Calculated properties

Hf3Zr (space group Imm2) was studied in GGA-PBE, where its avg. distance from Zr to its 12 NNs equals 3.179 Å.

Within GGA-PBE, Hf₂Zr₂Ni₇Ge₆ (space group Fmmm) is found to have an avg. distance from Zr to its 12 NNs of 2.843 Å.